Computed values

Within PBEsol + Landauer transport, Mo at the (221)[1-10] Σ9 STGB of fcc Ir (substitutional (Ir replaced), solute loading 1.13 atoms per nm²) (remark: the same calculation in r2SCAN missed its lab check on pure metals' clean boundaries; may not be converged) is found to have a specific resistance added to the clean boundary's of 0.046 fΩ m², a specific resistance of 0.656 fΩ m², a mean electron reflection probability of 56.4 % and a Landauer conductance per area of 0.8606 ×10¹⁵ S/m².